Compound & Space group & System & Functional & Remark & Result \\
\hline
tetragonal Nb₅Cr₄Fe (101) surface & #123 & 12.0 Å thick film & hybrid DFT (HSE06) & - & DOS within ~0.2 eV of E_F 0.645 states/eV per atom; near-E_F spin polarization -31.14 %; highest spin moment of any atom 3.777 Bohr magnetons \\
MnAu6CdAg & Cm & - & DFT (PBEsol) & - & formation energy from the elements -0.09 eV/atom \\
tetragonal PtNi₄Cu₄ (100) surface & #139 & 7.6 Å thick film & DFT-LDA & - & work function Φ 4.38 eV \\
rhombohedral La₈PtAs₃Te₄ & #166 & neutral native tellurium interstitial (Teᵢ), 32-atom supercell, elemental reference states & optB88-vdW & doubtful: it includes the strain energy of another functional's geometry & formation energy -0.56 eV \\
orthorhombic Al₅P₂AsSb₂ & #44 & neutral arsenic antisite on the phosphorus site (AsP), 70-atom supercell, elemental reference states & DFT-LDA & doubtful: it includes the strain energy of another functional's geometry & formation energy 0.13 eV \\
GdRu2B2 & Fddd & (010) surface, 8.9 Å film & LDA+U & - & DOS within ~0.2 eV of E_F 0.580 states/eV per atom; near-E_F spin polarization 8.00 %; highest spin moment of any atom 6.928 Bohr magnetons \\
hexagonal Na₃Sr₃P₂Sb & #189 & - & DD-RSH-CAM & - & calculated E_g 1.56 eV \\
orthorhombic BaLaAs & #69 & - & HSEsol & - & cell volume per atom 32.4 Å³/atom \\
monoclinic LaTeO₄F (110) surface & #12 & 11.8 Å thick film & hybrid DFT (HSE06) & - & IP 9.98 eV \\
triclinic WVS₂Se₂ & #1 & - & DFT-LDA & - & DOS within ~0.4 eV of E_F 0.540 states/eV per atom \\
tetragonal Hf₃Ge₂ & #127 & hafnium-site cobalt (CoHf) (6-fold site), doped with 16.7% cobalt & DFT (r2SCAN) & - & DOS within ~0.4 eV of E_F 0.532 states/eV per atom \\
hexagonal CaBSi & #187 & - & DFT (r2SCAN) & - & DOS within ~0.2 eV of E_F 0.310 states/eV per atom; Fermi-surface average of v_F 6.318 10⁵ m/s \\
orthorhombic YMnAlS₄ & #74 & - & DFT (PBEsol) & not the ground state & DOS within ~0.4 eV of E_F 0.174 states/eV per atom; near-E_F spin polarization 60.67 %; highest spin moment of any atom 4.245 Bohr magnetons \\
orthorhombic Fe₂CoSn₃ & #65 & - & DFT (PBEsol) & - & magnetic moment per atom 0.42 Bohr magnetons per atom \\
TaWSe3Te & Imm2 & neutral Cu interstitial, 24-atom cell & r²SCAN+rVV10 & - & displacement d_max of the most displaced host atom 0.178 Å \\
trigonal Zr₂TaC₂N (11-20) surface & #156 & 9.7 Å thick film & hybrid DFT (HSE06) & - & DOS within ~0.2 eV of E_F 0.271 states/eV per atom \\